When BeMnAl$_2$O$_6$ (P$\bar{1}$, no. 2) is calculated with r²SCAN+U, the fully quasiharmonic direction-averaged coefficient of linear thermal expansion at 300 K (r²SCAN+U) is 6.1 ppm/°C and the proportion of the positive part of the thermal expansion coefficient α at 300 K cancelled by phonons with Grüneisen parameter γ < 0, from r2SCAN with a Hubbard U correction is 0.0 %.